First-principles data

amorphous InGaZnO4 (cooled at 3 K/ps), O atom (bonded to 2 In, 1 Ga and 1 Zn; 3.50 Å from the defect) at an O vacancy (charge +2; the missing O was bonded to 2 Ga and 1 Zn; nearest metals Ga at 1.9 Å, Ga at 2.0 Å, Zn at 2.7 Å, Zn at 2.8 Å and Zn at 3.2 Å) by HSE06 on r2SCAN geometries (remark: such values missed their lab check; a learned potential made the glass; the sign means little, as η is near 1) => ¹⁷O QCC (C_Q) 2.41 MHz